Calculated properties

compound, case, theory, remark, result
substitutional Hf impurity at a lattice site 2.5 Å beneath the (110) surface of Cu, -, BEEF-vdW on rescaled rev-vdW-DF2 geometries, the same calculation in rev-vdW-DF2 missed its lab check on pure metals, formation energy of substitutional Hf on the Cu site (referenced to the elemental solids) 0.06 eV; segregation energy relative to the equivalent site 3.7 Å below the surface (negative if this site is favored) -0.29 eV
substitutional Mg on the Ni site 0.7 Å below the Ni-terminated δ-Ni2Si(100) surface, "b < a < c setting, Mg relaxes off-site", rev-vdW-DF2, this method missed its lab check on pure metals; the clean slab may be magnetic, incorporation energy of Mg in place of Ni with respect to crystalline Mg and ferromagnetic crystalline Ni 0.10 eV
single Br-for-Si substitution 3.0 Å under the mixed Co–Si termination of CoSi(100), -, r2SCAN+rVV10 on rescaled rev-vdW-DF2 geometries, the same calculation in rev-vdW-DF2 missed its lab check on pure metals; the slab may have a lower magnetic state; the clean slab may be magnetic, E_f(Br_Si) vs. HBr(g) − 0.5 H2(g) and solid Si 5.44 eV
Si/Ti-terminated C54-TiSi2(131) with one Ti atom at 2.8 Å depth replaced by Al, lattice parameters a < b < c, RPBE on rescaled rev-vdW-DF2 geometries, the same calculation in rev-vdW-DF2 missed its lab check on pure metals, formation energy of substitutional Al on the Ti site (referenced to the elemental solids) 2.77 eV; segregation energy relative to the equivalent site 4.6 Å below the surface (negative if this site is favored) 0.20 eV
single Zn-for-Rh substitution 0.2 Å under the mixed Al–Rh termination of RhAl(110), -, RPBE on rescaled rev-vdW-DF2 geometries, the same calculation in rev-vdW-DF2 missed its lab check on pure metals, formation energy of substitutional Zn on the Rh site (referenced to the elemental solids) 1.09 eV; segregation energy relative to the equivalent site 4.3 Å below the surface (negative if this site is favored) -1.46 eV
Cl in place of one Ru atom 0.7 Å below the Ru(10-10) surface, Cl relaxes off the site, RPBE on rescaled rev-vdW-DF2 geometries, the same calculation in rev-vdW-DF2 missed its lab check on pure metals, E_f(Cl_Ru) vs. HCl(g) − 0.5 H2(g) and solid Ru 0.25 eV; segregation energy relative to the equivalent site 4.6 Å below the surface (negative if this site is favored) -4.66 eV
amorphous TiSi with one Ti atom replaced by Mg, average over sites, PBEsol on r2SCAN geometries, not checked against measurements; a learned potential made the glass, "ΔE_sub, reference: bulk Mg, bulk Ti 1.35 eV"
F in place of one Si atom in the top plane of the Si-terminated hexagonal MoSi2(10-11) surface, F shifts off the site during geometry optimization, r2SCAN+rVV10 on rescaled rev-vdW-DF2 geometries, "the same calculation in rev-vdW-DF2 missed its lab check on pure metals; metastable, as the impurity lies lower away from the site", E_f(F_Si) vs. HF(g) − 0.5 H2(g) and solid Si 0.37 eV; segregation energy relative to the equivalent site 4.5 Å below the surface (negative if this site is favored) -2.88 eV
Ru/Si-terminated RuSi(110) (CsCl structure) with one Si atom at a depth of 4.2 Å replaced by As, -, r2SCAN+rVV10 on rescaled rev-vdW-DF2 geometries, the same calculation in rev-vdW-DF2 missed its lab check on pure metals, "E_subst for As replacing Si, with μ(As) = E(AsH3, gas) − (3/2)E(H2, gas) and μ(Si) = E(solid Si) per atom 1.00 eV"
Rh on Ru's site in amorphous Ru50Ta50, mean over sites, PBEsol on r2SCAN geometries, not checked against measurements; a learned potential made the glass; only 2 sites gave a value, "ΔE_sub, reference: bulk Rh, bulk Ru -0.45 eV"
one phosphorus atom incorporated on the aluminum sublattice of IrAl at 4.4 Å below the Al/Ir-terminated (110) face, -, BEEF-vdW on rescaled rev-vdW-DF2 geometries, the same calculation in rev-vdW-DF2 missed its lab check on pure metals, "E_subst for P replacing Al, with μ(P) = E(PH3, gas) − (3/2)E(H2, gas) and μ(Al) = E(solid Al) per atom 2.63 eV"
B in place of one Pt atom 4.0 Å below the Si-terminated PtSi(011) surface, "axes b < a < c, B relaxes off the site", BEEF-vdW on rescaled rev-vdW-DF2 geometries, the same calculation in rev-vdW-DF2 missed its lab check on pure metals, "E_subst for B replacing Pt, with μ(B) = E(BH3, gas) − (3/2)E(H2, gas) and μ(Pt) = E(solid Pt) per atom 1.56 eV"